First-principles data

Calculations on the etch step (*Si)3Si(CH3) + HBr(g) → (*Si)2SiBr(CH3) + *SiH (HBr breaking the Si-Si back bond) on CH3/Si(111) at 1 ML coverage (one CH3 on every topmost Si) (in-plane cell area of 1.15 nm²) with r2SCAN+rVV10 (remark: not checked against measurements) yield an adsorption energy ΔE_ads of the unreacted species (more negative = more strongly bound) of -0.15 eV and an E(product) − E(separated reactants) of 1.10 eV.